* RuCl4* + AlCl3* → AlCl4* + RuCl3* step on the (110) surface of RuAl with mixed Al/Ru termination: optB88-vdW//rev-vdW-DF2 (remark: the same calculation in rev-vdW-DF2 missed its lab check; close to its periodic image, so may depend on the cell's size; only an estimate, as no saddle converged; further bonds break past the saddle; the top lies below the separated reactants or products) activation barrier from the separately adsorbed reactants 0.81 eV
* SiH4_ads + F_ads → SiH3_ads + HF_ads on the Si-terminated tetragonal MoSi2(112) surface pre-covered by 16.9 fluorine atoms per square nanometre, lateral cell area: 1.24 nm²: RPBE//rev-vdW-DF2 (remark: the surface itself rearranges; the layer has a lower arrangement that the search missed; the layer rearranges into a lower form than its reference; may include a further rebuilding of the surface; the barrier may be too low, as DFT didn't follow the whole path) activation barrier from the separately adsorbed reactants 2.64 eV
* reaction HfCl4* + SiCl3* → HfCl3* + SiCl4* on HfSi(210) with Si termination (axis convention b < c < a): r²SCAN+rVV10//rev-vdW-DF2 (remark: the same calculation in rev-vdW-DF2 missed its lab check; further bonds break past the saddle; the top lies below the separated reactants or products) activation barrier from the separately adsorbed reactants 1.84 eV
* dehydrogenation of NH3* to NH2* by adsorbed N,N'-dimethylacetamidinate to form the adsorbed amidine on Co(0001), HMe-amd: N,N'-dimethylacetamidine, Me-amd: N,N'-dimethylacetamidinate: rev-vdW-DF2 (remark: this method missed its lab check) activation barrier from the separately adsorbed reactants 0.87 eV
* step in which adsorbed Al(CH3)2Cl and adsorbed Ti(CH3)Cl3 react to give adsorbed Al(CH3)2Cl2 and adsorbed Ti(CH3)Cl2 on Al-terminated Al3Ti(110): rev-vdW-DF2 (remark: this method missed its lab check; an adsorbate has partly split; further bonds break past the saddle) activation barrier from the separately adsorbed reactants 0.73 eV
* reaction TiBr4* + SiCl3* → TiBr3* + SiBrCl3* on TiSi(210) with Si termination (axis convention b < c < a): rev-vdW-DF2 (remark: this method missed its lab check; only an estimate, as no saddle converged; the top lies below the separated reactants or products) activation barrier from the separately adsorbed reactants 1.34 eV
* reaction IrCl(CO)3* + Al* → Ir(CO)3* + AlCl* on Al/Ir-terminated IrAl(110) precovered with 3.9 Al per nm², lateral cell area: 1.02 nm²: rev-vdW-DF2 (remark: this method missed its lab check on clean surfaces' barriers; an adsorbed state may be short-lived; it may split as it lands; only an estimate, as no saddle converged; the top lies below the separated reactants or products) activation barrier from the separately adsorbed reactants -0.13 eV
* ZrF4* + AlH3* → AlH3F* + ZrF3* on the Al-terminated (110) surface of D0₂₃ ZrAl3: optB88-vdW//rev-vdW-DF2 (remark: the same calculation in rev-vdW-DF2 missed its lab check) activation barrier from the separately adsorbed reactants 1.31 eV
* CCHCHO + O → CCHCO + OH reaction with all species adsorbed on Pt(111): optB88-vdW//rev-vdW-DF2 (remark: the same calculation in rev-vdW-DF2 missed its lab check) activation barrier from the separately adsorbed reactants 1.43 eV
* the reaction Ru(CH3)Cp(CO)2* + O* → Ru(cyclo[CCHCHCHCH])(CH3)(CO)2* + OH* on Ru(0001) precovered with 10.1 O per nm², 1.59 nm² cell: rev-vdW-DF2 (remark: this method missed its lab check on clean surfaces' barriers) activation barrier from the separately adsorbed reactants 1.34 eV
* surface reaction MoOCl3(ads) + Al(ads) → MoOCl2(ads) + AlCl(ads) on Mo(110) bearing 14.3 preadsorbed Al per nm², lateral cell area: 1.12 nm²: RPBE//rev-vdW-DF2 (remark: it may split as it lands) activation barrier from the separately adsorbed reactants 0.82 eV
* reaction Ir(cod)(Cp)* + O* → Ir(cyclo[CCH2CH2CHCHCH2CH2CH])(Cp)* + OH* on Ir(211), cod: 1,5-cyclooctadiene: RPBE//rev-vdW-DF2 (remark: an adsorbate's ring lies on the surface, and has nearly left its metal; the barrier may be far too high, as the path may not begin at the reactant's lowest pose) activation barrier from the separately adsorbed reactants 2.34 eV
* the reaction TiCpCl3* + Si* → TiCpCl2* + SiCl* on Si/Ti-terminated Ti5Si3(0001): RPBE//rev-vdW-DF2 (remark: the program warned about an electronic state) activation barrier from the separately adsorbed reactants 1.73 eV
* reaction Rh(cod)(Cp)* + O* → Rh(cod)* + cyclo[CH(O)CHCHCHCH]* on Rh(211) precovered with 7.9 O per nm², 1.78 nm² cell, cod: 1,5-cyclooctadiene: optB88-vdW//rev-vdW-DF2 (remark: the same calculation in rev-vdW-DF2 missed its lab check on clean surfaces' barriers; the surface itself rearranges; the layer rearranges into a higher form than its reference, and a lower one may exist; an adsorbate's ring lies on the surface, and has nearly left its metal; the barrier may be too high, as the path starts above the reactants' lowest state; the barrier may be too low, as DFT didn't follow the whole path; DFT didn't follow the whole path) activation barrier from the separately adsorbed reactants 1.54 eV
* the reaction Al(CH3)3* + WBr5* → Al(CH3)3Br* + WBr4* on W(110): optB88-vdW//rev-vdW-DF2 (remark: the same calculation in rev-vdW-DF2 missed its lab check; only an estimate, as no saddle converged; the top lies below the separated reactants or products) activation barrier from the separately adsorbed reactants -0.38 eV
* reaction Ni(tmeda)Cl2* + Al(CH3)2* → Ni(tmeda)Cl* + Al(CH3)2Cl* on Ni(111), tmeda: tetramethylethylenediamine: RPBE//rev-vdW-DF2 (remark: the path may rise further; only an estimate, as no saddle converged) activation barrier from the separately adsorbed reactants 0.02 eV
* reaction Hf(NH2)(Cp)* + H* → Hf(NH2)* + CpH* on Hf/N-terminated HfN(100): optB88-vdW//rev-vdW-DF2 (remark: the same calculation in rev-vdW-DF2 missed its lab check; close to its periodic image, so may depend on the cell's size; a lower minimum lies just before the saddle; only an estimate, as no saddle converged) activation barrier from the separately adsorbed reactants 2.14 eV
* SiH4* + I* → SiH3* + HI* at the Si-terminated (10-12) facet of NbSi2 with 5.2 I per nm² already preadsorbed, lateral cell area: 1.53 nm²: RPBE//rev-vdW-DF2 (remark: the layer rearranges into a higher form than its reference, and a lower one may exist; the barrier may be too high, as the path starts above the reactants' lowest state) activation barrier from the separately adsorbed reactants 2.39 eV
* reaction CuI* + Al* → AlI* + Cu* on Al-terminated θ-CuAl2(001) precovered with 15.7 Al per nm², lateral cell area: 1.46 nm²: optB88-vdW//rev-vdW-DF2 (remark: the same calculation in rev-vdW-DF2 missed its lab check on clean surfaces' barriers; the surface itself rearranges; it may split as it lands; the barrier may be too low, as DFT didn't follow the whole path; DFT didn't follow the whole path) activation barrier from the separately adsorbed reactants 0.36 eV
* Ta(CH3)3Cl2* + H* → Ta(CH3)2Cl2* + CH4* at the Al-terminated (110) facet of Al3Ta with 17.2 H per nm² already preadsorbed, lateral cell area: 1.4 nm²: r²SCAN+rVV10//rev-vdW-DF2 (remark: the same calculation in rev-vdW-DF2 missed its lab check on clean surfaces' barriers; the surface itself rearranges; the layer rearranges into a higher form than its reference, and a lower one may exist; the barrier may be too high, as the path starts above the reactants' lowest state; the search may have missed a lower arrangement of the layer; may include a further rebuilding of the surface) activation barrier from the separately adsorbed reactants 3.09 eV
* the reaction Sc(MeCp)2* + H* → Sc(MeCp)* + MeCpH* on Sc/Si-terminated ScSi(010) (axes c < a < b), MeCpH: 1-methylcyclopentadiene: optB88-vdW//rev-vdW-DF2 (remark: the same calculation in rev-vdW-DF2 missed its lab check; the saddle is only one stage's, and another may be higher; DFT didn't follow the whole path) activation barrier from the separately adsorbed reactants 2.35 eV
* Langmuir–Hinshelwood step Me-amd* + O* → CH3NC(CH3)NCH2* + OH* on Cu(111), Me-amd: N,N'-dimethylacetamidinate: optB88-vdW//rev-vdW-DF2 (remark: the same calculation in rev-vdW-DF2 missed its lab check) activation barrier from the separately adsorbed reactants 0.91 eV
* surface reaction Ta(CH3)3Cl2* + Si* ⟶ Ta(CH3)3Cl* + SiCl* over Si-terminated TaSi2(10-12) with 11.8 nm⁻² of preadsorbed Si, lateral cell area: 1.53 nm²: rev-vdW-DF2 (remark: this method missed its lab check on clean surfaces' barriers; the surface itself rearranges; the saddle has no imaginary mode on a rigid slab; the barrier may be too low, as DFT didn't follow the whole path; DFT didn't follow the whole path) activation barrier from the separately adsorbed reactants 1.07 eV
* step in which adsorbed MoO2Br2 and adsorbed SiH3 react to give adsorbed MoO2Br and adsorbed SiH3Br on Si-terminated Mo5Si3(110): r²SCAN+rVV10//rev-vdW-DF2 (remark: the same calculation in rev-vdW-DF2 missed its lab check; a much lower path may exist; further bonds break past the saddle) activation barrier from the separately adsorbed reactants 2.34 eV
* Langmuir–Hinshelwood step Al(N(CH3)2)3* + NiCl2* → Al(N(CH3)2)3Cl* + NiCl* on the Al-terminated NiAl(100) slab: RPBE//rev-vdW-DF2 (remark: close to its periodic image, so may depend on the cell's size) activation barrier from the separately adsorbed reactants 1.15 eV
* elementary step AlH(CH3)2(ads) + CuCl(ads) → AlH(CH3)2Cl(ads) + Cu(ads) on η2-CuAl(001) (Al/Cu termination, axes b < c < a): r²SCAN+rVV10//rev-vdW-DF2 (remark: the same calculation in rev-vdW-DF2 missed its lab check) activation barrier from the separately adsorbed reactants 0.72 eV